Compound & System & Method & Remark & Result \\
\hline
amorphous In-Ga-Zn oxide (In:Ga:Zn = 2:1:3) & O atom (neighbours Ga at 1.93 Å (which has 5 O), Zn at 1.96 Å (4 O), Zn at 2.07 Å (5 O), In at 2.30 Å (6 O)), defect-free, quenched sample 5, 1 eV broadening, energy scale calibrated to ZnO's measured peak & r2SCAN with a full core hole & not checked against measurements; a learned potential made the glass & O K-edge absorption intensity at the top of peak 1 of 4 (as a cross section) 0.98 Mb; O K-edge XAS peak cross-section (peak 2 of 4) 0.76 Mb; peak absorption cross section σ_peak at the oxygen K edge (3rd peak out of 4) 0.72 Mb; photoabsorption cross-section σ at O K-edge peak 4 of 4 0.45 Mb \\
amorphous indium gallium zinc oxide with an atomic ratio of In:Ga:Zn = 1:3:2 & O atom (neighbours Ga at 1.81 Å (which has 4 O), Ga at 1.86 Å (4 O), Zn at 1.97 Å (4 O)), pristine structure from quench run 6, 1 eV line broadening, absolute energy scale set by the measured peak of ZnO & r2SCAN with a full core hole & not checked against measurements; a learned potential made the glass & O K-edge absorption intensity at the top of peak 1 of 2 (as a cross section) 1.03 Mb; O K-edge XAS peak cross-section (peak 2 of 2) 1.00 Mb \\
amorphous Ga2O3 & O atom (neighbours Ga at 1.83 Å (which has 4 O), Ga at 1.85 Å (4 O), Ga at 1.85 Å (4 O)), defect-free, quenched sample 8, 1 eV broadening, energy scale calibrated to ZnO's measured peak & r2SCAN with half a core hole & not checked against measurements; a learned potential made the glass & O K-edge absorption intensity at the top of peak 1 of 4 (as a cross section) 1.08 Mb; O K-edge XAS peak cross-section (peak 2 of 4) 1.26 Mb; peak absorption cross section σ_peak at the oxygen K edge (3rd peak out of 4) 1.25 Mb; photoabsorption cross-section σ at O K-edge peak 4 of 4 0.45 Mb \\
amorphous GaZnO_x (Ga/Zn = 1/1) & O atom (neighbours Ga at 1.84 Å (which has 4 O), Ga at 1.86 Å (4 O), Zn at 1.95 Å (4 O)), pristine structure from quench run 6, 1 eV line broadening, absolute energy scale set by the measured peak of ZnO & r2SCAN with a full core hole & not checked against measurements; a learned potential made the glass & O K-edge absorption intensity at the top of peak 1 of 3 (as a cross section) 1.19 Mb; O K-edge XAS peak cross-section (peak 2 of 3) 1.27 Mb; peak absorption cross section σ_peak at the oxygen K edge (3rd peak out of 3) 0.37 Mb \\
amorphous indium gallium zinc oxide with an atomic ratio of In:Ga:Zn = 3:2:1 & O atom (neighbours Ga at 1.84 Å (which has 4 O), Zn at 2.11 Å (5 O), In at 2.18 Å (6 O), In at 2.20 Å (6 O)), pristine structure from quench run 5, 1 eV line broadening, absolute energy scale set by the measured peak of ZnO & r2SCAN with a full core hole & not checked against measurements; a learned potential made the glass & O K-edge absorption intensity at the top of peak 1 of 2 (as a cross section) 1.14 Mb; O K-edge XAS peak cross-section (peak 2 of 2) 0.59 Mb \\
amorphous GaZnO_x (Ga/Zn = 2/1) & O atom (of a hydroxyl; neighbours Ga at 1.84 Å (which has 4 O), Zn at 1.89 Å (4 O); H at 0.987 Å; 0.99 Å from the defect) at interstitial H (charge +1; as a hydroxyl; nearest metals Zn at 2.4 Å, Ga at 2.5 Å, Ga at 2.8 Å, Ga at 2.8 Å and Ga at 2.9 Å), 1 eV broadening, energies calibrated against the measured ZnO peak & r2SCAN with half a core hole & not checked against measurements; a learned potential made the glass; includes a lasting rearrangement of the glass & O K-edge XANES peak cross-section (only peak) 1.40 Mb \\
amorphous indium gallium zinc oxide with an atomic ratio of In:Ga:Zn = 4:2:3 & O atom (neighbours Ga at 1.91 Å (which has 5 O), Ga at 2.13 Å (5 O), Ga at 2.23 Å (5 O), In at 2.25 Å (5 O)), pristine structure from quench run 6, 1 eV line broadening, absolute energy scale set by the measured peak of ZnO & r2SCAN with a full core hole & not checked against measurements; a learned potential made the glass & O K-edge absorption intensity at the top of peak 1 of 2 (as a cross section) 1.32 Mb; O K-edge XAS peak cross-section (peak 2 of 2) 0.75 Mb \\
amorphous indium gallium zinc oxide with an atomic ratio of In:Ga:Zn = 2:2:1 & mean spectrum of 8 random O atoms, pristine structure from quench run 8, 1 eV line broadening, absolute energy scale set by the measured peak of ZnO & LAK with a full core hole on r2SCAN geometries & not checked against measurements; a learned potential made the glass & O K-edge absorption intensity at the top of peak 1 of 2 (as a cross section) 0.90 Mb; O K-edge XAS peak cross-section (peak 2 of 2) 0.84 Mb \\
amorphous In-Ga-Zn oxide (In:Ga:Zn = 1:4:1) & O atom (neighbours Ga at 1.82 Å (which has 4 O), Ga at 1.87 Å (5 O), Ga at 2.03 Å (5 O); 2.81 Å from the defect) at an O vacancy (charge 0; the missing O was bonded to 1 In and 2 Ga; nearest metals Ga at 1.8 Å, In at 1.8 Å, Ga at 2.6 Å, Ga at 3.3 Å and Ga at 3.3 Å), 1 eV broadening, energy scale calibrated to ZnO's measured peak & r2SCAN with a full core hole & not checked against measurements; a learned potential made the glass & O K-edge absorption intensity at the top of peak 1 of 3 (as a cross section) 1.03 Mb; O K-edge XAS peak cross-section (peak 2 of 3) 1.09 Mb; peak absorption cross section σ_peak at the oxygen K edge (3rd peak out of 3) 0.73 Mb \\
amorphous indium gallium zinc oxide with an atomic ratio of In:Ga:Zn = 2:3:1 & O atom (neighbours Ga at 1.82 Å (which has 4 O), Ga at 1.84 Å (4 O), Zn at 2.09 Å (5 O)), pristine structure from quench run 5, 1 eV line broadening, absolute energy scale set by the measured peak of ZnO & r2SCAN with half a core hole & not checked against measurements; a learned potential made the glass & O K-edge absorption intensity at the top of peak 1 of 5 (as a cross section) 1.09 Mb; O K-edge XAS peak cross-section (peak 2 of 5) 0.99 Mb; peak absorption cross section σ_peak at the oxygen K edge (3rd peak out of 5) 1.05 Mb; photoabsorption cross-section σ at O K-edge peak 4 of 5 0.65 Mb; photoabsorption cross-section σ at O K-edge peak 5 of 5 0.54 Mb \\
amorphous InGaO_x (In/Ga = 2/1) & O atom (of a hydroxyl; neighbours Ga at 1.99 Å (which has 5 O), Ga at 2.01 Å (6 O), In at 2.31 Å (6 O); H at 1.022 Å; 1.02 Å from the defect) at interstitial H (charge +1; as a hydroxyl; nearest metals Ga at 2.4 Å, Ga at 2.4 Å, Ga at 2.4 Å, In at 2.8 Å and In at 2.9 Å), 1 eV broadening, energies calibrated against the measured ZnO peak & r2SCAN with half a core hole & not checked against measurements; a learned potential made the glass & O K-edge absorption intensity at the top of peak 1 of 2 (as a cross section) 0.82 Mb; O K-edge XAS peak cross-section (peak 2 of 2) 1.56 Mb \\
amorphous InZnO_x (In/Zn = 1/2) & O atom (neighbours Zn at 2.02 Å (which has 4 O), Zn at 2.02 Å (4 O), Zn at 2.05 Å (4 O), In at 2.15 Å (5 O); 1.66 Å from the defect) at an O vacancy (charge +2; the missing O was bonded to 1 In and 3 Zn; nearest metals Zn at 1.8 Å, In at 2.5 Å, Zn at 2.5 Å, Zn at 2.6 Å and In at 3.3 Å), 1 eV broadening, energies calibrated against the measured ZnO peak & r2SCAN with half a core hole & not checked against measurements; a learned potential made the glass; includes a lasting rearrangement of the glass & O K-edge absorption intensity at the top of peak 1 of 3 (as a cross section) 0.98 Mb; O K-edge XAS peak cross-section (peak 2 of 3) 1.01 Mb; peak absorption cross section σ_peak at the oxygen K edge (3rd peak out of 3) 0.45 Mb \\
amorphous InGaO_x (In/Ga = 1/5) & O atom (of a hydroxyl; neighbours Ga at 1.86 Å (which has 4 O), Ga at 1.96 Å (5 O); H at 0.982 Å; 0.98 Å from the defect) at interstitial H (charge +1; as a hydroxyl; nearest metals Ga at 2.3 Å, Ga at 2.4 Å, Ga at 2.5 Å, Ga at 2.8 Å and Ga at 3.4 Å), 1 eV broadening, energies calibrated against the measured ZnO peak & LAK with a full core hole on r2SCAN geometries & not checked against measurements; a learned potential made the glass; includes a lasting rearrangement of the glass & O K-edge XANES peak cross-section (only peak) 1.36 Mb \\
amorphous indium gallium zinc oxide with an atomic ratio of In:Ga:Zn = 1:1:4 & O atom (neighbours Ga at 1.90 Å (which has 4 O), Zn at 2.03 Å (4 O), Zn at 2.14 Å (4 O), In at 2.17 Å (4 O)), pristine structure from quench run 6, 1 eV line broadening, absolute energy scale set by the measured peak of ZnO & LAK with a full core hole on r2SCAN geometries & not checked against measurements; a learned potential made the glass & O K-edge absorption intensity at the top of peak 1 of 3 (as a cross section) 1.28 Mb; O K-edge XAS peak cross-section (peak 2 of 3) 0.84 Mb; peak absorption cross section σ_peak at the oxygen K edge (3rd peak out of 3) 0.40 Mb \\
amorphous indium gallium zinc oxide with an atomic ratio of In:Ga:Zn = 3:1:2 & O atom (neighbours Ga at 1.83 Å (which has 4 O), Zn at 1.97 Å (4 O), In at 2.05 Å (5 O), Zn at 2.42 Å (6 O)), pristine structure from quench run 6, 1 eV line broadening, absolute energy scale set by the measured peak of ZnO & LAK with a full core hole on r2SCAN geometries & not checked against measurements; a learned potential made the glass & O K-edge absorption intensity at the top of peak 1 of 2 (as a cross section) 1.11 Mb; O K-edge XAS peak cross-section (peak 2 of 2) 0.62 Mb \\
amorphous In-Ga oxide (In:Ga = 3:1) & O atom (neighbours In at 2.06 Å (which has 5 O), In at 2.09 Å (4 O), In at 2.14 Å (6 O); 3.53 Å from the defect) at an O vacancy (charge +2; the missing O was bonded to 3 In; nearest metals In at 2.5 Å, In at 2.6 Å, In at 2.9 Å, Ga at 3.1 Å and In at 3.2 Å), 1 eV broadening, energy scale calibrated to ZnO's measured peak & LAK with a full core hole on r2SCAN geometries & not checked against measurements; a learned potential made the glass; includes a lasting rearrangement of the glass & O K-edge absorption intensity at the top of peak 1 of 5 (as a cross section) 0.91 Mb; O K-edge XAS peak cross-section (peak 2 of 5) 0.61 Mb; peak absorption cross section σ_peak at the oxygen K edge (3rd peak out of 5) 0.49 Mb; photoabsorption cross-section σ at O K-edge peak 4 of 5 0.40 Mb; photoabsorption cross-section σ at O K-edge peak 5 of 5 0.44 Mb \\